First-principles data

TaCN₃ (P2/m, #10) by r2SCAN+rVV10 → mass density 5.62 g cm⁻³, formation energy ΔEcp relative to the most competing phases 186 meV/atom, cohesive energy Ec 6.62 eV atom⁻¹, DOS at EF 0.02 per eV per atom
Zn₃ZrS₅ (P6₃/mmc, #194) by r2SCAN+rVV10 → mass density 3.89 g cm⁻³, formation energy ΔEcp relative to the most competing phases 175 meV/atom, cohesive energy Ec 4.01 eV atom⁻¹, DOS at EF 0.15 per eV per atom
Mn₃Co (P4₂/mnm, #136) by DFT-r2SCAN → mass density 7.15 g cm⁻³, formation energy ΔEcp relative to the most competing phases 22 meV/atom, cohesive energy Ec 3.75 eV atom⁻¹, DOS at EF 0.53 per eV per atom
Cu7Sn (Pmmn), no spin by DFT-r2SCAN → mass density 9.18 g cm⁻³, cohesive energy Ec 3.78 eV atom⁻¹, DOS at EF 0.289 per eV per atom
MgScCl4 (P-3m1) by r2SCAN+rVV10 → mass density 2.66 g cm⁻³, formation energy ΔEcp relative to the most competing phases 6 meV/atom, cohesive energy Ec 4.11 eV atom⁻¹
ScIn₅S₄ (P2/m, #10), no spin by r2SCAN+rVV10 → mass density 5.00 g cm⁻³, cohesive energy Ec 3.85 eV atom⁻¹, DOS at EF 0.112 per eV per atom
CaScCCl (P6₃mc, #186) by DFT-r2SCAN → mass density 2.79 g cm⁻³, formation energy ΔEcp relative to the most competing phases 114 meV/atom, cohesive energy Ec 4.99 eV atom⁻¹
MnZrGeN₃ (P4/nmm, #129) by DFT-r2SCAN → mass density 6.07 g cm⁻³, formation energy ΔEcp relative to the most competing phases 388 meV/atom, cohesive energy Ec 5.09 eV atom⁻¹, DOS at EF 0.13 per eV per atom